## ordered Hf0.75Ti0.25S0.5Se1.5 (#5), 2D sheet, 1 ML
LDA results
ionisation energy: 5.74 eV

## (001)-oriented pyrite-type iron ditelluride surface (#205), 12.4-Å-thick slab
HISS results
remark: doubtful: this k-mesh is coarse for a metal
ionisation energy: 6.00 eV

## Zr3S2Se4 (#12), 2D sheet, 3-layer
r²SCAN+D3(BJ) results
ionisation energy: 6.07 eV

## (110)-oriented PtAgO2 surface (#12), 8.8-Å-thick slab
HISS results
ionisation energy: 6.75 eV

## (010)-oriented Ba2ThAg2Se5 surface (#12), 6.5-Å-thick slab
MS1 results
ionisation energy: 4.30 eV

## Mg2C3 (C2/m), (010) surface, 11.6 Å film
HSE03 results
ionisation energy: 4.48 eV

## (010)-oriented ordered In0.5Sc0.5N surface (#26), 18.3-Å-thick slab
PBEsol results
ionisation energy: 5.29 eV

## (010)-oriented Ga5NPAs3 surface (#8), 5.7-Å-thick slab
r2SCAN results
ionisation energy: 5.54 eV

## K2NiF4-type Ca2SiO4 (I4/mmm), (100) surface, 7.1 Å film
r²SCAN+D3(BJ) results
ionisation energy: 4.20 eV

## GaAlN2 (Pca21), (100) surface, 10.9 Å film
LDA results
ionisation energy: 5.94 eV

## (100)-oriented PoGa2Se4 surface (#87), 11.3-Å-thick slab
TASK results
ionisation energy: 6.02 eV

## (001)-oriented thallium(I) astatide surface (#225), 7.0-Å-thick slab
HSE06 results
remark: doubtful: the k-points may have missed a band edge, or a crossing of bands
ionisation energy: 5.57 eV